1. gas-phase reaction SbEt3 → SbEt2 + Et: a collision-limit estimate on CCSD(T)//PBE0-D3(BJ) (remark: not checked against measurements) upper-limit estimate of log10(k∞ / s⁻¹) at T = 200 °C -5.9, upper-limit estimate of log10(k∞ / s⁻¹) at T = 300 °C -1.4, upper-limit estimate of log10(k∞ / s⁻¹) at T = 400 °C 1.8
2. anatase-type TiO2 doped with 1 Ti-site Y and 1 O-site Cl per 16 formula units, most favorable arrangement found, cell and ions relaxed, space group Pm, axes referred to ideal anatase, a ≤ b: DFT (PBEsol) (remark: the same calculation in r2SCAN+rVV10 missed its lab check; the cell is polar, so this may be a frozen ferroelectric's response) soft TO mode frequency for E ∥ a 258 cm^-1, frequency of the b-polarised soft phonon 51 cm^-1, polar soft-mode frequency ωSM along c 258 cm^-1, ratio of the soft-mode dielectric strength to the ionic permittivity along a 0.23, soft-mode fraction of the ionic dielectric tensor component ε_ion,bb 0.29, soft-mode fraction of the ionic dielectric tensor component ε_ion,cc 0.12
3. gaseous TeF4, name: tellurium tetrafluoride: ωB97X-D3(BJ) E_ZPE 0.239 eV, ω_min (harmonic) 125 cm^-1, largest harmonic wavenumber 714 cm^-1
4. hexagonal NiSb, r²SCAN geometry: DFT (PBEsol) ⟨vF⟩ 7.84 ×10⁵ m/s
5. monoclinic HfO2 (P21/c), Y on Hf's site: r2SCAN with HSE06 band edges + a polaron self-interaction correction (remark: a charge may not be stable; such peaks were too low in GaN; this method missed its lab check on levels) peak emission energy Eem for electron capture at charge 0 (if radiative) 3.89 eV
6. reaction Ti(N(CH3)2)Cl* → Ti(N(CH3)2)* + Cl* on Al-terminated Al3Ti(110): optB88-vdW//rev-vdW-DF2 (remark: this method puts whole depositions too far uphill; the program warned about an electronic state) ΔE of reaction with adsorbates at infinite separation 0.95 eV
7. amorphous InGaZnO4 of low density (4.75 g/cm³), Ga atom (bonded to 4 O; 3.96 Å from the defect) at interstitial H (charge -1; as a hydroxyl; nearest metals Ga at 2.3 Å, Zn at 2.4 Å, In at 2.6 Å, Zn at 2.9 Å and In at 3.0 Å): r2SCAN meta-GGA (remark: not checked against measurements; a learned potential made the glass; metals trap two of the electrons, and in HSE06 such forms are almost never as stable as charge +1; without the cell's charged background, about 0.2 eV higher per unit of positive charge; with the core hole its sign may differ) Ga 1s binding energy shift in the initial-state approximation, relative to the Ga mean in the pristine film 0.13 eV, defect-induced initial-state shift in the Ga 1s binding energy of the same atom -0.26 eV
8. reaction CH3N(CH2)CH2CH(CH3)O(a) → CH3CH(O)CH2N(CH2)CH2(a) + H(a) on δ-Ni2Si(100), Ni termination, b < a < c axis convention: harmonic transition-state theory on rev-vdW-DF2 (remark: this method missed its lab check on barriers) log10 kf(200 °C) in s⁻¹ 7.0, log10 kf(300 °C) in s⁻¹ 8.0, log10 kf(400 °C) in s⁻¹ 8.8, log10(k_rev/s⁻¹) at 300 °C, per site at unit coverages 8.1
9. Os (P63/mmc), substrate-free layer, 1.73 nm thick, parallel to the (0001) plane, d = 8 ML, current parallel to [11-20], T = 300 K: RPBE on rescaled r2SCAN geometries (remark: not checked against measurements) ballistic conductance per unit width at E − EF = -0.2 eV 27.3 G₀/nm, ballistic conductance per unit width at E − EF = -0.1 eV 28.7 G₀/nm, ballistic conductance per unit width at E − EF = +0.1 eV 30.1 G₀/nm, ballistic conductance per unit width at E − EF = +0.2 eV 30.6 G₀/nm
10. a-InGaZnO (In:Ga:Zn = 2:1:1), Zn atom (bonded to 4 O at 1.97 to 2.01 Å), sample 5, generated by quenching, no defect introduced: LAK on r2SCAN geometries (remark: such values missed their lab check; a learned potential made the glass) nuclear quadrupole coupling constant C_Q of ⁶⁷Zn -9.9 MHz
11. clean (110) surface of molybdenum, TaCl5 adsorbed on a full inhibitor layer of (dimethylamino)trimethylsilane (bound by SiMe3(NMe2) → SiC5H14N* + ½ H2; 2.0 per nm²), less one molecule per cell,, 1.54 nm² supercell: transition-state theory on r2SCAN+rVV10 (remark: not checked against measurements; with estimated vibrations) activation energy of non-dissociative desorption at 400 °C (Arrhenius) 4.80 eV, log10 of the pre-exponential factor for molecular desorption in s⁻¹ at 400 °C 17.6, lg(k_des/s⁻¹), molecular desorption, T = 250 °C -28.6, lg(k_des/s⁻¹), molecular desorption, T = 400 °C -18.3, lg(k_des/s⁻¹), molecular desorption, T = 550 °C -11.8
12. bare β-Si3N4(0001), Hf atom (in Cl3Hf; bonded to 3 Cl, and to 3 N of the surface) of the adsorbed product of the step HfCl4 → HfCl3* + Cl*, coverage 0.67 per nm²: r2SCAN ΔSCF on r2SCAN+rVV10 geometries (remark: not checked against measurements; the surface is metastable, as it has a lower form; the product may have lower forms; less sure for a transition metal in a compound) Hf 4f7/2 initial-state shift vs. Hf bound to 4 Cl in HfCl4(g) 0.23 eV